{"compound": "monoclinic GeVSe3", "space_group": "#11", "method": "r²SCAN+rVV10", "plasma frequency [eV]": 0.63, "rms Fermi velocity [×10⁵ m/s]": 2.02, "resistivity times mean free path [×10⁻¹⁶ Ω m²]": 289, "lowest plasma frequency [eV]": 0.20, "highest plasma frequency [eV]": 0.88, "resistivity times mean free path along best axis [×10⁻¹⁶ Ω m²]": 170}
{"compound": "orthorhombic holmium nickel silicide (Ho2Ni3Si5)", "space_group": "#72", "method": "r2SCAN", "plasma frequency [eV]": 3.33, "rms Fermi velocity [×10⁵ m/s]": 5.16, "resistivity times mean free path [×10⁻¹⁶ Ω m²]": 24.6, "lowest plasma frequency [eV]": 2.66, "highest plasma frequency [eV]": 3.70, "resistivity times mean free path along best axis [×10⁻¹⁶ Ω m²]": 19.9}
{"compound": "Ba2Pd3PtAs4", "space_group": "P-4m2", "method": "r2SCAN", "plasma frequency [eV]": 4.13, "rms Fermi velocity [×10⁵ m/s]": 4.91, "resistivity times mean free path [×10⁻¹⁶ Ω m²]": 16.4, "lowest plasma frequency [eV]": 1.16, "highest plasma frequency [eV]": 4.99, "resistivity times mean free path along best axis [×10⁻¹⁶ Ω m²]": 11.3}
{"compound": "L21 ScPd2Al", "method": "r2SCAN", "plasma frequency [eV]": 5.97, "rms Fermi velocity [×10⁵ m/s]": 6.85, "resistivity times mean free path [×10⁻¹⁶ Ω m²]": 9.63}
{"compound": "orthorhombic V-Ru-Ir compound VRuIr2", "space_group": "#40", "method": "r2SCAN", "plasma frequency [eV]": 4.19, "rms Fermi velocity [×10⁵ m/s]": 3.36, "resistivity times mean free path [×10⁻¹⁶ Ω m²]": 11.0, "lowest plasma frequency [eV]": 4.00, "highest plasma frequency [eV]": 4.46, "resistivity times mean free path along best axis [×10⁻¹⁶ Ω m²]": 10.3}
{"compound": "hexagonal zirconium zinc carbide (Zr4ZnC3)", "space_group": "#194", "method": "r2SCAN", "plasma frequency [eV]": 3.03, "rms Fermi velocity [×10⁵ m/s]": 4.25, "resistivity times mean free path [×10⁻¹⁶ Ω m²]": 24.6, "lowest plasma frequency [eV]": 1.92, "highest plasma frequency [eV]": 3.45, "resistivity times mean free path along best axis [×10⁻¹⁶ Ω m²]": 19.8}
{"compound": "NbWB2", "space_group": "Pmc21", "method": "r2SCAN", "plasma frequency [eV]": 5.68, "rms Fermi velocity [×10⁵ m/s]": 5.85, "resistivity times mean free path [×10⁻¹⁶ Ω m²]": 10.2, "lowest plasma frequency [eV]": 5.25, "highest plasma frequency [eV]": 6.24, "resistivity times mean free path along best axis [×10⁻¹⁶ Ω m²]": 9.04}
{"compound": "tetragonal strontium copper zinc germanide (Sr2Cu3ZnGe4)", "space_group": "#115", "method": "r2SCAN", "plasma frequency [eV]": 5.15, "rms Fermi velocity [×10⁵ m/s]": 7.50, "resistivity times mean free path [×10⁻¹⁶ Ω m²]": 14.4, "lowest plasma frequency [eV]": 3.74, "highest plasma frequency [eV]": 5.73, "resistivity times mean free path along best axis [×10⁻¹⁶ Ω m²]": 11.6}
{"compound": "ScTiPd2", "space_group": "Fm-3m", "method": "r2SCAN", "plasma frequency [eV]": 3.72, "rms Fermi velocity [×10⁵ m/s]": 3.17, "resistivity times mean free path [×10⁻¹⁶ Ω m²]": 12.1}
{"compound": "tetragonal Sr-Pb compound Sr5Pb3", "space_group": "#140", "method": "r2SCAN", "plasma frequency [eV]": 0.63, "rms Fermi velocity [×10⁵ m/s]": 1.83, "resistivity times mean free path [×10⁻¹⁶ Ω m²]": 279, "lowest plasma frequency [eV]": 0.60, "highest plasma frequency [eV]": 0.69, "resistivity times mean free path along best axis [×10⁻¹⁶ Ω m²]": 248}
{"compound": "orthorhombic Hf-Cr-Al compound HfCrAl4", "space_group": "#51", "method": "r2SCAN", "plasma frequency [eV]": 2.38, "rms Fermi velocity [×10⁵ m/s]": 3.07, "resistivity times mean free path [×10⁻¹⁶ Ω m²]": 28.8, "lowest plasma frequency [eV]": 1.91, "highest plasma frequency [eV]": 2.67, "resistivity times mean free path along best axis [×10⁻¹⁶ Ω m²]": 24.3}
{"compound": "tetragonal Mg-Sn compound Mg7Sn", "space_group": "#139", "method": "r2SCAN", "plasma frequency [eV]": 6.75, "rms Fermi velocity [×10⁵ m/s]": 10.1, "resistivity times mean free path [×10⁻¹⁶ Ω m²]": 11.4, "lowest plasma frequency [eV]": 6.38, "highest plasma frequency [eV]": 6.92, "resistivity times mean free path along best axis [×10⁻¹⁶ Ω m²]": 11.0}
{"compound": "tetragonal ZrCuGeSb", "space_group": "#129", "method": "r2SCAN", "plasma frequency [eV]": 2.95, "rms Fermi velocity [×10⁵ m/s]": 6.77, "resistivity times mean free path [×10⁻¹⁶ Ω m²]": 40.4, "lowest plasma frequency [eV]": 1.51, "highest plasma frequency [eV]": 3.45, "resistivity times mean free path along best axis [×10⁻¹⁶ Ω m²]": 30.7}
{"compound": "hexagonal Hf-Ni-Cu-Al compound Hf3NiCu2Al3", "space_group": "#189", "method": "r2SCAN", "plasma frequency [eV]": 2.72, "rms Fermi velocity [×10⁵ m/s]": 3.37, "resistivity times mean free path [×10⁻¹⁶ Ω m²]": 24.3, "lowest plasma frequency [eV]": 1.77, "highest plasma frequency [eV]": 4.00, "resistivity times mean free path along best axis [×10⁻¹⁶ Ω m²]": 12.1}
{"compound": "monoclinic Ca-Rh-Au compound Ca8Rh2Au", "space_group": "#8", "method": "r2SCAN", "plasma frequency [eV]": 2.21, "rms Fermi velocity [×10⁵ m/s]": 3.25, "resistivity times mean free path [×10⁻¹⁶ Ω m²]": 34.8, "lowest plasma frequency [eV]": 2.01, "highest plasma frequency [eV]": 2.50, "resistivity times mean free path along best axis [×10⁻¹⁶ Ω m²]": 27.3}
{"compound": "Ti2IrPt", "space_group": "P4/mmm", "method": "r2SCAN", "plasma frequency [eV]": 4.63, "rms Fermi velocity [×10⁵ m/s]": 4.03, "resistivity times mean free path [×10⁻¹⁶ Ω m²]": 10.1, "lowest plasma frequency [eV]": 3.53, "highest plasma frequency [eV]": 5.09, "resistivity times mean free path along best axis [×10⁻¹⁶ Ω m²]": 8.64}